First-principles data

PtCrO2 (R-3m) was studied in r²SCAN+U, where its max. atomic-sphere spin moment m_s equals 2.40 Bohr magnetons.
Within r²SCAN+rVV10, C12H11N3O5 (P2_1) is found to have a single-crystal elastic constant C46 of 4.0 GPa.
Within r2SCAN, SrCa2Ag4 (Immm) is found to have a real part of the dielectric function at 633 nm of -10 and an imaginary part of the dielectric function at 633 nm of 9.9.
Tc4ThGe2 (Cmmm) was studied in r2SCAN, where its Fermi-level density of states g(E_F) in the presence of SOC equals 0.52 per eV per atom.
Within r2SCAN, MnCrY2Si2C (Cm) is found to have an occupied Si 3p band centre relative to E_F of -3.03 eV, a per-atom electron population of the occupied C(2p) states of 3.3 and an occupied C 2p band centre relative to E_F of -3.04 eV.
Hg3KCs4F12 (Im-3m) was studied in r2SCAN, where its μ_Hg equals 0.12 Bohr magnetons.
Experimentally, VO2 (phase not stated) has an optical gap of 0.6 eV (threshold of d-d transitions, semiconducting phase, optical absorption). vanadium dioxide (P4/ncc) was studied in HSE06, where its theoretical band gap equals 2.47 eV.
TiNdLiO4 (P4/nmm) was studied in r2SCAN, where its electron effective mass equals 0.92 m_0.
EuSr2TeO6 (P2_1/c) was studied in r2SCAN, where its magnetization equals 0.55 T and its spin polarization ratio at the Fermi level equals 93 %.
Within r2SCAN, Fe4ZrB4 (P4_2/nmc) is found to have an intensity reflection coefficient at 450 nm of 50 %, an intensity reflection coefficient at 550 nm of 54 %, an intensity reflection coefficient at 633 nm of 54 % and an intensity reflection coefficient at 650 nm of 54 %.
AlAgYCa (F-43m) was studied in r2SCAN, where its electronic density of states at the Fermi level N(E_F) equals 0.58 per eV per atom.
Ga4Mg7Sr3 (C2/m) was studied in r2SCAN, where its theoretical band gap equals 0.00 eV.
KTe2F9 (P-1) was studied in r²SCAN with spin–orbit coupling, where its spin-orbit-induced spin splitting in the valence band equals 0.00 meV, its linear spin-splitting coefficient for holes equals 0.00 eV Å, its spin splitting of the conduction band equals 0.00 meV and its conduction-band spin-splitting coefficient α equals 0.00 eV Å.
Al8Ni6Mg (R-3) was studied in r2SCAN, where its real part of the dielectric function at 633 nm equals 0.50 and its imaginary part of the dielectric function at 633 nm equals 11.
Within r2SCAN, Mn2TiHf (P4/mmm) is found to have an E_form of -0.07 eV atom⁻¹.
V3Si2O9H4 (P31m) was studied in r²SCAN+U+rVV10, where its m_e* (∥ ab) equals 0.51 m_0 and its m_e* along c equals 0.66 m_0.